Simulation summary

Crystal & System & Functional & Remark & Infrared intensity (per cell, field normal to the surface) [km/mol] \\
\hline
amorphous SiO2 slab bearing 4.1 OH per square nanometer of surface & band of the bend of CH bonded to two C and Hf (the 5th highest in wavenumber of 6 such; 2 modes per cell) at the reacting site after the step O-H* + (O)2Hf(C5H5)(NMe2)* → (O)3Hf(C5H5)* + HNMe2 (earlier: HfCp(NMe2)3 binds at O-H and loses NMe2 as HNMe2, then the grafted group loses NMe2 as HNMe2 to another O-H), cell area 1.5 nm² & rev-vdW-DF2 & not checked against measurements; one small patch, and a learned potential made the glass; the product may have lower forms & 5.8 \\